Simulation summary

Compound  Symmetry  System  Method  Remark  Result
B3P2As  P3m1  neutral P vacancy (site 1 of 2), 24-atom cell  GGA-PBEsol  doubtful: the cell, or its vacuum, may be too small for this result  average outward relaxation of the first-neighbor shell around the defect 0.609 angstrom; maximum host-atom displacement Δr$_{max}$ 0.762 angstrom
NbScO$_4$ (010) surface  C2/c  10.5 Å film  GGA-PBEsol  doubtful: the cells may differ in a second way, such as a distortion that only some of them made, so their differences needn't come from the stated change  electron affinity (EA) 3.28 eV
CoRh$_4$V$_4$ (001) surface  I4/mmm  7.3 Å film  r2SCAN+rVV10  -  calculated bandgap 0.00 eV
Al$_2$MgSeS$_3$  Cm  -  HSE  -  avg. distance from Se to its 3 NNs 2.450 angstrom; avg. distance from S to its 3 NNs 2.329 angstrom
ordered CoSi$_{0.25}$Ge$_{0.75}$  Cm  -  GGA-PBEsol  -  V/N 12.4 Å^3/atom
β-LiPb  Pm-3m  neutral Li-on-Pb antisite, 32-atom cell, Pb-rich  r²SCAN  -  defect formation energy 0.62 eV
ZnNaK$_2$F$_6$  I4/m  Al$_{\mathrm{Zn}}$ center, 1 in 4  HSE  doubtful: the cell isn't fully relaxed  energy of substitution -9.19 eV
PbTe2  I4/mcm  (100) surface, 13.8 Å film  r²SCAN  -  surface energy per unit area 0.28 J m⁻²
NaCaP  F-43m  (110) surface, 19.0 Å film  DFT-LDA  -  calculated minimum direct band gap 1.513 eV
In$_2$Mg$_2$Sr$_2$Ba  R$\bar{3}$m  -  AM05  -  density of states within about 0.2 eV of the Fermi energy 0.439 states/eV per atom
IrGe2  Fm-3m  (110) surface, 4.2 Å film  PET-OMAD-S (machine-learned potential)  -  surface energy per unit area 1.10 J m⁻²
Ni$_2$Nb (001) surface  I4/mmm  11.7 Å film  MACE-MPA-0 (machine-learned potential)  -  surface energy per unit area 2.31 J m⁻²
CuAuRh$_2$Mg$_4$  R$\bar{3}$m  -  AM05  -  density of states within about 0.4 eV of the Fermi energy 0.382 states/eV per atom
NiHf$_2$C (110) surface  Cmcm  9.8 Å film  r²SCAN  -  surface energy per unit area 2.70 J m⁻²
Si$_{11}$C  P$\bar{4}$m2  C$_{\mathrm{i}}^{×}$ center, 48-atom cell, Si-rich  GGA-PBEsol  -  defect formation energy 1.60 eV
C54 TiSi$_2$  Fddd  Cr$_{\mathrm{Si}}$ center, 1 in 24  HSE  -  density of states within about 0.4 eV of the Fermi energy 0.313 states/eV per atom